brownmillerite Sr2ScGaO5, calculated at 300 K | r²SCAN | median heat-carrier MFP 31 nm | median group velocity v_g of the heat carriers 3.0 km s⁻¹ | median phonon lifetime (heat-carrying modes) 8.1 ps
pyrochlore calcium pyrotantalate, calculated at 300 K | r²SCAN | median heat-carrier MFP 12 nm | median group velocity v_g of the heat carriers 3.0 km s⁻¹ | median phonon lifetime (heat-carrying modes) 4.3 ps
Ca2ZnSbAs [P2_1/m], calculated at 300 K | r²SCAN+rVV10 | median heat-carrier MFP 21 nm | median group velocity v_g of the heat carriers 2.1 km s⁻¹ | median phonon lifetime (heat-carrying modes) 10 ps
Mg3Ta2O8 [C2/c], calculated at 600 K | r²SCAN | median heat-carrier MFP 20 nm | median group velocity v_g of the heat carriers 2.5 km s⁻¹ | median phonon lifetime (heat-carrying modes) 7.4 ps
magnesium indium selenide [R-3m], calculated at 300 K | r²SCAN+rVV10 | median heat-carrier MFP 47 nm | median group velocity v_g of the heat carriers 1.8 km s⁻¹ | median phonon lifetime (heat-carrying modes) 25 ps
AsP [R-3m], calculated at 600 K | r²SCAN+rVV10 | median heat-carrier MFP 24 nm | median group velocity v_g of the heat carriers 2.6 km s⁻¹ | median phonon lifetime (heat-carrying modes) 7.6 ps
orthorhombic ytterbium fluoride, calculated at 300 K | r²SCAN | median heat-carrier MFP 18 nm | median group velocity v_g of the heat carriers 2.5 km s⁻¹ | median phonon lifetime (heat-carrying modes) 6.0 ps
CuNb2O6 [P-1], at 300 K | r²SCAN | median heat-carrier MFP 23 nm | median group velocity v_g of the heat carriers 3.0 km s⁻¹ | median phonon lifetime (heat-carrying modes) 7.3 ps
BaP4Te2 [Pnma], calculated at 600 K | r²SCAN+rVV10 | median heat-carrier MFP 8.3 nm | median group velocity v_g of the heat carriers 2.0 km s⁻¹ | median phonon lifetime (heat-carrying modes) 3.4 ps
tantalum oxytribromide [C2/m], calculated at 300 K | r²SCAN+rVV10 | median heat-carrier MFP 11 nm | median group velocity v_g of the heat carriers 4.8 km s⁻¹ | median phonon lifetime (heat-carrying modes) 2.6 ps
beta-Na2CuP2O7, calculated at 300 K | r²SCAN | median heat-carrier MFP 14 nm | median group velocity v_g of the heat carriers 2.5 km s⁻¹ | median phonon lifetime (heat-carrying modes) 5.0 ps
LaTiAsO2 [Cmcm], calculated at 300 K | r²SCAN | median heat-carrier MFP 25 nm | median group velocity v_g of the heat carriers 3.0 km s⁻¹ | median phonon lifetime (heat-carrying modes) 8.7 ps